First-principles data

- LiHSO4 in P21/c, (010) surface, ending in LiO over O: r2SCAN+rVV10 filled surface states above valence top 0.21 eV, empty surface states below conduction bottom 0.15 eV, tensile surface stress averaged over directions 0.4 N/m
- Ca5Ga6O14 in Cmc21, Ga vacancy, site 8b at 0.24 0.1 0.27: r2SCAN with HSE06 band edges unpaired electrons (charge -3) 0.00
- Ba2BiInSe5 in Cmc21, Se vacancy, site 4a at 0 0.5 0.91, in the growth that favours it most: r2SCAN+rVV10 with HSE06 band edges (remark: further charges may be stable) formation energy with Fermi level in mid gap 1.31 eV
- Ca2ZrO4 in Pbam, #55, point defect La_Ca, in the growth environment that most promotes this defect: r2SCAN with HSE06 band edges (remark: further charges may be stable) formation energy with Fermi level at valence band top (charge +1) -3.97 eV, formation energy with Fermi level at valence band top (charge 0) 0.85 eV, formation energy with Fermi level at valence band top (charge -1) 6.40 eV